DFT results

At the PBEsol level, AlCo2Pt (#47) (+0.8% (100) biaxial strain) shows a volume of 12 Å³ per atom.